DFT results

Compound & System & Method & Remark & Result \\
\hline
amorphous InGaZnO4 & O atom (neighbours Ga at 1.87 Å (which has 4 O), In at 2.16 Å (5 O), Zn at 2.26 Å (5 O), In at 2.34 Å (5 O); 2.39 Å from the defect) at an O vacancy (charge +2; the missing O was bonded to 3 In and 1 Zn; nearest metals Zn at 1.7 Å, In at 2.2 Å, In at 2.3 Å, Ga at 3.1 Å and Ga at 3.3 Å), 1 eV broadening, energy scale calibrated to ZnO's measured peak & r²SCAN with half a core hole & such values missed their lab check; a learned potential made the glass; includes a lasting rearrangement of the glass & O K-edge onset energy (σ = 0.25 Mb) 531.42 eV; O K-edge XAS centroid (528–548 eV) 538.17 eV; X-ray absorption peak energy Ep (O K edge, 1st of 2 peaks) 533.7 eV; absorption peak position E_peak at the O K edge (peak 2 of 2) 536.9 eV \\
alpha-aluminium trifluoride & point defect Cr_Al & r²SCAN & - & unpaired electron count at charge +2 1; unpaired electron count at charge +1 2; unpaired electron count at charge 0 3; unpaired electron count at charge -1 4; on-site magnetic moment of Cr in the +2 charge state, integrated over the PAW sphere 1.07 Bohr magnetons; on-site magnetic moment of Cr in the +1 charge state, integrated over the PAW sphere 1.83 Bohr magnetons \\